Calculated properties

rock-salt yttrium(III) nitride | hybrid DFT (HSE06) | computed Eg: 1.08 eV; vs expt.: band gap = 1.5 eV
Ti8C3N4 (space group C2/m) | DFT (r2SCAN) | volume per atom: 10.4 A^3/atom
K3BrCl2 (space group P-3m1) | DFT (r2SCAN) | formation energy from the elements: -2.15 eV atom⁻¹
V2PdC (space group P63/mmc) | DFT (r2SCAN) | net magnetic moment μ: 0.00 μ_B/atom
BaBi2W4O16 (space group C2/c) | hybrid DFT (HSE06) | computed Eg: 4.44 eV
MoFeP (space group Pnma) | DFT (r2SCAN) (remark: the magnetic order is undecided) | net magnetic moment μ: 0.00 μ_B/atom
Zr3Co8Zn (space group R3m) | DFT (r2SCAN) | μ_0M (r2SCAN): 0.67 T | self-consistent r2SCAN anisotropy field: 0.51 T | upper bound on (BH)_max from self-consistent r2SCAN: 89 kJ/m³ | magnetic hardness parameter κ (self-consistent r2SCAN): 0.62
Al2IrO6 (space group P42/mnm) | DFT (r2SCAN) | volume per atom: 9.5 A^3/atom
brunogeierite (iron(II) orthogermanate) | hybrid DFT (HSE06) | computed Eg: 2.17 eV; vs expt.: optical gap = 2.3 eV (spinel, single crystal, approximate, optical absorption edge)
LaVGe3 (space group P63/mmc) | DFT (r2SCAN) | bulk modulus B0: 90 GPa
Ag2MgSiSe3S (space group Pc) | hybrid DFT (HSE06) | computed smallest direct band-gap energy Eg,dir: 2.59 eV | computed energy gap including spin-orbit interaction: 2.41 eV
Fe2Co3Al (space group Cmmm), (110) surface | DFT (r2SCAN) | electron work function: 4.38 eV